{"compound": "GdFeB₂", "space_group": "Pnma", "method": "r²SCAN", "volume [Å³ per atom]": 11.8}
{"compound": "LiNbO3", "space_group": "Cm", "method": "HSE06", "calculated band gap [eV]": 3.50, "measured": "LiNbO3 (R3c): band gap = 4.0 eV (approximate value)"}
{"compound": "Mn2F5", "space_group": "C2/c", "method": "PBE+U", "density [g/cm³]": 2.59, "measured": "Mn2F5 (phase not stated): density = 3.93 g/cm³ (powder, X-ray density from the cell, X-ray diffraction)"}
{"compound": "K₃Sm(PO₄)₂", "space_group": "P2₁/m", "method": "r2SCAN0", "remark": "4f moments left out", "magnetic moment [μB per atom]": 0.00}
{"compound": "La2Pt6Au", "space_group": "R-3m", "method": "r²SCAN", "density [g/cm³]": 15.64, "energy above competing phases [meV/atom]": -3, "cohesive energy [eV/atom]": 5.98, "states at Fermi level [per eV per atom]": 0.60}
{"compound": "Te₁₈Cl₂", "space_group": "C2", "method": "r2SCAN+D4", "formation energy [eV per atom]": -0.05}
{"compound": "CrTiO₃", "space_group": "R3c", "method": "HSE06", "band gap by HSE06 [eV]": 1.61}
{"compound": "lithium iron phosphate hydroxide", "space_group": "P1̄", "method": "r2SCAN+U", "formation energy [eV per atom]": -2.14}